First-principles data

Within rVV10, ZnGeSe2 (P4mm) is found to have a formation energy of -0.09 eV/atom.
rhombohedral double perovskite Ba2BiTaO6 was studied in DFT-r2SCAN (remark: doubtful: it includes the strain energy of another functional's geometry), where its formation energy equals -2.78 eV/atom.
MgB2C2 (No. 58) was studied in MACE-MPA-0 (machine-learned potential), where its formation energy equals -0.20 eV/atom.
Within DFT-PBEsol, CoGe (No. 62) is found to have a formation energy of -0.28 eV/atom.
Al2InN3 (No. 139) was studied in PET-OMAD-S (machine-learned potential), where its formation energy equals -0.66 eV/atom.
Mn2PBr (No. 156) was studied in DFT-PBE (remark: not the ground state; doubtful: it includes the strain energy of another functional's geometry), where its formation energy equals 0.02 eV/atom.
TiMoS4 (No. 6) was studied in PBE+D3(BJ), where its formation energy equals -1.09 eV/atom.
Within DFT-PBEsol, NiAs-type CrSe (P63/mmc) (remark: not the ground state) is found to have a formation energy of -0.23 eV/atom.
Within MACE-MPA-0 (machine-learned potential), GaY2N3 (No. 156) is found to have a formation energy of -1.08 eV/atom.
cubic perovskite NdAlO3 (No. 221) was studied in DFT-PBE, where its formation energy equals -3.19 eV/atom. In experiments on NdAlO3 (perovskite, R-3c), the formation enthalpy is -1794.1 kJ/mol (298 K).
Within PET-OMAD-S+D3(BJ) (machine-learned potential), Bi2STe2 (R3m) is found to have a formation energy of -0.29 eV/atom.
CoCu3 (No. 47) was studied in DFT-PBE (remark: doubtful: it includes the strain energy of another functional's geometry), where its formation energy equals 0.15 eV/atom.
Ta2Nb3N5 (No. 187) was studied in DFT-PBE, where its formation energy equals -1.36 eV/atom.
HfZr2SiO8 (No. 6) was studied in DFT-PBEsol, where its formation energy equals -3.19 eV/atom.
Within DFT-PBEsol, Hf2TiMoO8 (No. 3) is found to have a formation energy of -3.00 eV/atom.
Within DFT-PBEsol, InScMn2O6 (No. 164) is found to have a formation energy of -2.17 eV/atom.